Computed values

1. PdAl (P213), As substituting for Al, 1 in 16: HSE06 (remark: doubtful) substitution energy 1.11 eV